When an H atom (neighbours Zn at 1.81 Å (which has 4 O), Zn at 1.88 Å (4 O); nearest O at 2.45 and 2.47 Å) with the most spin in its sphere at interstitial H (charge 0; as H on metal; nearest metals Zn at 1.8 Å, Zn at 1.9 Å, In at 2.5 Å, Ga at 2.8 Å and Zn at 3.4 Å) in a-InGaZnO4 (cooling rate 3 K/ps) is calculated with r2SCAN meta-GGA (remark: a learned potential made the glass; the structure isn't a minimum in HSE06; this form is never the stable one in HSE06), the one-third of the trace of the ¹H hyperfine tensor is 831 MHz, the ¹H HFCC (smallest-magnitude principal component) is 829 MHz, the principal value of A(¹H) with the second-largest magnitude is 831 MHz and the ¹H hyperfine interaction along the principal axis of strongest coupling is 833 MHz.